First-principles data

Calculations on halite-type Al0.83Sc0.17N with gallium replacing 16.7% of the host cations (cell and ions relaxed to zero stress, single Al32Sc8Ga8N48 SQS cell) with HSE06 on r²SCAN+rVV10 geometries (remark: the same calculation in r2SCAN+rVV10 missed its lab check) yield an energy relative to the wurtzite phase of 311.6 meV per formula unit.
With r²SCAN+rVV10, we obtain for rock salt Al0.67Sc0.33N with La on 8.33% of the cation sites (stress-free, one quasi-random Al28Sc16La4N48 cell) (remark: this method missed its lab check) an energy relative to the wurtzite phase of 220.8 meV per formula unit.
With HSE06 on r²SCAN+rVV10 geometries, we obtain for halite-type AlN with indium replacing 25% of the host cations (cell and ions relaxed to zero stress, single Al36In12N48 SQS cell) (remark: the same calculation in r2SCAN+rVV10 missed its lab check) an energy relative to the wurtzite phase of 434.7 meV per formula unit.
Calculations on (Ca, Nb)-codoped GaN in the rocksalt structure (4.17% and 2.08% of cation sites, respectively) (cell and ions relaxed to zero stress, single Ga45Ca2NbN48 SQS cell) with HSE06 on r²SCAN+rVV10 geometries (remark: the same calculation in r2SCAN+rVV10 missed its lab check) yield an energy relative to the wurtzite phase of 835.6 meV per formula unit.
Calculations on rock salt Al0.67Sc0.33N with Be on 12.5% of the cation sites and compensating vacancies on 4.17% of the N sites (stress-free, one quasi-random Al26Sc16Be6N46 cell) with DFT-r2SCAN (remark: the same calculation in r2SCAN+rVV10 missed its lab check) yield an energy relative to the wurtzite phase of 118.1 meV per formula unit.
Calculations on Zn0.67Mg0.33O with 16.7% cation-site Be doping in the layered-hexagonal (h-BN-type) phase, layers held planar (cell and ions relaxed to zero stress, single Zn24Mg16Be8O48 SQS cell) with DFT-r2SCAN (remark: not checked against measurements) yield an energy relative to the wurtzite phase of 104.7 meV per formula unit.
With DFT-PBEsol, we obtain for zinc blende Al0.75Sc0.25N with Zn on 8.33% of the cation sites and Si on 8.33% of the cation sites (stress-free, one quasi-random Al28Sc12Si4Zn4N48 cell) (remark: not checked against measurements) an energy relative to the wurtzite phase of 86.4 meV per formula unit.
Calculations on zincblende AlN with 25% B cation substitution (cell and ions relaxed to zero stress, single Al36B12N48 SQS cell) with DFT-PBEsol (remark: not checked against measurements) yield an energy relative to the wurtzite phase of 41.3 meV per formula unit.
With HSE06 on r²SCAN+rVV10 geometries, we obtain for lithium and indium co-doped zinc blende ZnO, 4.17 at.% Li and 4.17 at.% In on the cation sublattice (cell and ions relaxed to zero stress, single Zn44Li2In2O48 SQS cell) (remark: not checked against measurements) an energy relative to the wurtzite phase of 33.3 meV per formula unit.
Calculations on halite-type GaN with lutetium replacing 25% of the host cations (cell and ions relaxed to zero stress, single Ga36Lu12N48 SQS cell) with HSE06 on r²SCAN+rVV10 geometries (remark: the same calculation in r2SCAN+rVV10 missed its lab check) yield an energy relative to the wurtzite phase of 590.4 meV per formula unit.
With r²SCAN+rVV10, we obtain for zinc blende Al0.83Sc0.17N with Ga on 33.3% of the cation sites (stress-free, one quasi-random Al24Ga16Sc8N48 cell) (remark: not checked against measurements) an energy relative to the wurtzite phase of 57.1 meV per formula unit.
With r²SCAN+rVV10, we obtain for layered hexagonal (held flat) GaN with Dy on 8.33% of the cation sites (stress-free, one quasi-random Ga44Dy4N48 cell) (remark: not checked against measurements) an energy relative to the wurtzite phase of 419.5 meV per formula unit.
Calculations on (Zn, Si)-codoped AlN in the rocksalt structure (4.17% and 4.17% of cation sites, respectively) (cell and ions relaxed to zero stress, single Al44Zn2Si2N48 SQS cell) with HSE06 on r²SCAN+rVV10 geometries (remark: the same calculation in r2SCAN+rVV10 missed its lab check) yield an energy relative to the wurtzite phase of 352.0 meV per formula unit.
Calculations on halite-type ZnO with magnesium replacing 50% of the host cations (cell and ions relaxed to zero stress, single Zn24Mg24O48 SQS cell) with DFT-PBEsol (remark: the same calculation in r2SCAN+rVV10 missed its lab check) yield an energy relative to the wurtzite phase of -3.8 meV per formula unit.
Calculations on zincblende AlN with 33.3% Cr cation substitution (cell and ions relaxed to zero stress, single Al32Cr16N48 SQS cell) with r²SCAN+rVV10 (remark: not checked against measurements; a structure has almost no gap, so the k-mesh may be too coarse; an electronic state is unsure) yield an energy relative to the wurtzite phase of 3.2 meV per formula unit.
Calculations on zinc blende ZnO with uncompensated vacancies on 6.25% of the O sites (no external stress, supercell composition Zn48O45) with DFT (LDA) (remark: not checked against measurements) yield an energy relative to the wurtzite phase of 12.6 meV per formula unit.
With DFT-r2SCAN, we obtain for zincblende AlN with 8.33% Yb cation substitution (cell and ions relaxed to zero stress, single Al44Yb4N48 SQS cell) (remark: not checked against measurements) an energy relative to the wurtzite phase of 60.6 meV per formula unit.
Calculations on magnesium and hafnium co-doped zinc blende AlN, 25 at.% Mg and 25 at.% Hf on the cation sublattice (cell and ions relaxed to zero stress, single Al24Mg12Hf12N48 SQS cell) with r²SCAN+rVV10 (remark: not checked against measurements) yield an energy relative to the wurtzite phase of 93.5 meV per formula unit.
Calculations on zinc blende AlN with B on 16.7% of the cation sites and Y on 16.7% of the cation sites (stress-free, one quasi-random Al32B8Y8N48 cell) with r²SCAN+rVV10 (remark: not checked against measurements) yield an energy relative to the wurtzite phase of 62.2 meV per formula unit.
With HSE06 on r²SCAN+rVV10 geometries, we obtain for (Mg, V)-codoped AlN in the rocksalt structure (16.7% and 8.33% of cation sites, respectively) (cell and ions relaxed to zero stress, single Al36Mg8V4N48 SQS cell) (remark: the same calculation in r2SCAN+rVV10 missed its lab check) an energy relative to the wurtzite phase of 211.2 meV per formula unit.
With DFT-PBEsol, we obtain for a rocksalt (RS) Al0.67Sc0.33N supercell with substitutional doping of 8.33 Mg per 100 cations and 8.33 O per 100 anions (cell and ions relaxed to zero stress, single Al28Sc16Mg4N44O4 SQS cell) (remark: the same calculation in r2SCAN+rVV10 missed its lab check) an energy relative to the wurtzite phase of 10.2 meV per formula unit.
With DFT-PBEsol, we obtain for zinc blende AlN with Be on 16.7% of the cation sites and Hf on 16.7% of the cation sites (stress-free, one quasi-random Al32Be8Hf8N48 cell) (remark: not checked against measurements; sensitive to the k-mesh or electronic state) an energy relative to the wurtzite phase of 56.5 meV per formula unit.
With DFT-PBEsol, we obtain for Ca-Si co-doped h-BN-like GaN (8.33% Ca, 8.33% Si of cation sites), constrained to be planar (cell and ions relaxed to zero stress, single Ga40Ca4Si4N48 SQS cell) (remark: not checked against measurements) an energy relative to the wurtzite phase of 397.4 meV per formula unit.
Calculations on layered hexagonal (held flat) GaN with Mg on 8.33% of the cation sites and O on 8.33% of the anion sites (stress-free, one quasi-random Ga44Mg4N44O4 cell) with DFT (LDA) (remark: not checked against measurements) yield an energy relative to the wurtzite phase of 408.8 meV per formula unit.
With DFT (LDA), we obtain for zincblende GaN with 4.17% La cation substitution (cell and ions relaxed to zero stress, single Ga46La2N48 SQS cell) (remark: not checked against measurements) an energy relative to the wurtzite phase of 16.8 meV per formula unit.
With DFT-r2SCAN, we obtain for rock salt Al0.83Sc0.17N with Ga on 50% of the cation sites (stress-free, one quasi-random Ga24Al16Sc8N48 cell) (remark: the same calculation in r2SCAN+rVV10 missed its lab check) an energy relative to the wurtzite phase of 516.2 meV per formula unit.
Calculations on zinc blende AlN with Ca on 4.17% of the cation sites and Zr on 4.17% of the cation sites (stress-free, one quasi-random Al44Ca2Zr2N48 cell) with r²SCAN+rVV10 (remark: not checked against measurements) yield an energy relative to the wurtzite phase of 73.0 meV per formula unit.
Calculations on vacancy-compensated Si-doped AlN in the layered hexagonal phase, kept flat, with 12.5% Si and 4.17% vacancies per cation site (cell and ions relaxed to zero stress, single Al40Si6N48 SQS cell) with DFT (LDA) (remark: not checked against measurements) yield an energy relative to the wurtzite phase of 180.6 meV per formula unit.
Calculations on (Ca, V)-codoped AlN in the rocksalt structure (8.33% and 4.17% of cation sites, respectively) (cell and ions relaxed to zero stress, single Al42Ca4V2N48 SQS cell) with DFT-r2SCAN (remark: the same calculation in r2SCAN+rVV10 missed its lab check) yield an energy relative to the wurtzite phase of 376.8 meV per formula unit.
With DFT (LDA), we obtain for ZnO with 25% cation-site Be doping in the layered-hexagonal (h-BN-type) phase, layers held planar (cell and ions relaxed to zero stress, single Zn36Be12O48 SQS cell) (remark: not checked against measurements) an energy relative to the wurtzite phase of 196.9 meV per formula unit.
With HSE06 on r²SCAN+rVV10 geometries, we obtain for AlN with 8.33% cation-site Cr doping in the layered-hexagonal (h-BN-type) phase, layers held planar (cell and ions relaxed to zero stress, single Al44Cr4N48 SQS cell) (remark: not checked against measurements) an energy relative to the wurtzite phase of 144.7 meV per formula unit.
Calculations on rock salt Al0.75Sc0.25N with Hf on 12.5% of the cation sites and compensating vacancies on 4.17% of the cation sites (stress-free, one quasi-random Al28Sc12Hf6N48 cell) with HSE06 on r²SCAN+rVV10 geometries (remark: the same calculation in r2SCAN+rVV10 missed its lab check) yield an energy relative to the wurtzite phase of 66.1 meV per formula unit.